When zinc-blende magnesium selenide in F-43m, No. 216 is calculated with r²SCAN, the structural energy difference, rocksalt (RS) minus this structure is 6 meV/atom.